PBEsol predicts that the SrBi₂O₆ (101̄1) surface [P6₃/mcm] (8.8 Å film) has an EA of 6.24 eV.
HSE06 predicts that a Sc-on-Ta substitution in TaFeCo₄ [F4̄3m] (1 in 4) has a substitution energy of -0.59 eV.
r2SCAN+D3(BJ)-ATM gives a neutral Sr vacancy (16-fold site) in Sr2Pd5P2 [P4/mmm] (36-atom cell) an average DOS within approximately ±0.4 eV of the Fermi level of 0.399 states/eV per atom.
PBEsol gives Cd₂₅Fe₂S₂₇ [R3m] (far pair) (remark: doubtful) a defect–defect interaction energy (negative if attractive) of 0.282 eV.
HSE03 gives SrRuRhP₂ [I4̄m2] a computed E_gap of 0.00 eV.
PBEsol predicts that a (001) film of NiCu (about 8 Å thick ({10-11} on the underlying hexagonal axes), with Co for the outermost Cu) has a computed E_gap of 0.00 eV.
vdW-DF-cx gives the Ba₂CdB₂O₆ (100) surface [C2/m] (12.7 Å film) a VBM depth below vacuum of 4.22 eV.
PBEsol predicts that In substituting for Pb in Rb2PbTe2 [Ibam] (1 in 6) has a total magnetic moment per cell of 0.998 μB and a largest on-site spin moment of 0.199 μB.
r2SCAN predicts that a neutral missing Pt atom in Sr₆RhPt [P3̄1c] (32-atom cell) has an average DOS within approximately ±0.4 eV of the Fermi level of 0.635 states/eV per atom.
PBEsol predicts that an Au-on-Cu substitution (site 2 of 3) in Y₆CoCu₅ [C2/m] (1 in 10) has an average DOS within approximately ±0.4 eV of the Fermi level of 0.712 states/eV per atom.
HISS gives an Ag-on-Mg substitution in MgScCo₄B₄ [P4/mmm] (1 in 4) an average DOS within approximately ±0.4 eV of the Fermi level of 0.150 states/eV per atom.
r2SCAN predicts that the NiSn (101̄1) surface [P6/mmm] (8.3 Å film) has an average DOS within approximately ±0.2 eV of the Fermi level of 0.698 states/eV per atom.
AM05 predicts that In4GaAl3P8 [Cm] has a computed max. energy gap near E_F of 1.299 eV and a computed HOMO-LUMO gap of 1.299 eV.
HSE06 predicts that the PtNi₃ (101̄0) surface [R3̄m] (6.0 Å film) has an average DOS within approximately ±0.2 eV of the Fermi level of 0.273 states/eV per atom, a spin polarisation near the Fermi level of -13.49 % and a largest on-site spin moment of 1.316 μB.
HSE06 gives a La-on-Ba substitution in tetragonal BaCu₂S₂ (1 in 5) (remark: doubtful) a computed max. energy gap near E_F of 0.801 eV, a total magnetic moment per cell of 0.500 μB and a largest on-site spin moment of 0.189 μB. When undoped BaCu2S2 (α, Pnma) is measured, the band gap is 2.3 eV.
vdW-DF-cx gives ZrMo2Ga4 [I4/mmm] (remark: doubtful: it includes the strain energy of another functional's geometry) a formation energy per atom of -0.29 eV atom⁻¹.